DFT results

a Si vacancy near the SiO<sub>2</sub>/Si<sub>0.75</sub>Ge<sub>0.25</sub>(001) interface (Si<sub>0.75</sub>Ge<sub>0.25</sub> strained to Si) (7.8 Å into Si<sub>0.75</sub>Ge<sub>0.25</sub> from interface 1, local environment 1 Ge + 3 Si) was studied in r2SCAN (remark: one site in one model; shallow levels aren't counted), where its stable charge with the Fermi level at the VBM of Si0.75Ge0.25 equals 0.00 e and its stable charge with the Fermi level at the CBM of Si0.75Ge0.25 equals -2 e. a near-interface V_Ge for HfO<sub>2</sub>/SiO<sub>2</sub> on Si<sub>0.75</sub>Ge<sub>0.25</sub>(001) with the in-plane lattice constant of Si (distance into Si<sub>0.75</sub>Ge<sub>0.25</sub> from interface 4 of 3.1 Å, interface 4 being the lower (001) face of Si<sub>0.75</sub>Ge<sub>0.25</sub> against SiO<sub>2</sub>, neighbours 2 Ge + 2 Si) was studied in r2SCAN (remark: one site in one model; shallow levels aren't counted), where its stable charge with the Fermi level at the VBM of Si0.75Ge0.25 equals 0.00 e and its stable charge with the Fermi level at the CBM of Si0.75Ge0.25 equals -2 e.